r2SCAN+rVV10 run on inverse Heusler Fe2CoSi in F-43m, neutral Si vacancy, 32-atom cell, from the pure elements (remark: doubtful: it includes the strain energy of another functional's geometry) finished: formation energy = 3.79 eV
r2SCAN run on ScHfP2 in I41/amd, Y substituting for Hf, 1 in 8 finished: unit-cell parameter a = 5.285 Å, c-axis lattice parameter = 10.60 Å, mean distance between the dopant and its 6 nearest neighbours = 2.715 Å, relative change in volume per atom = 1.712 %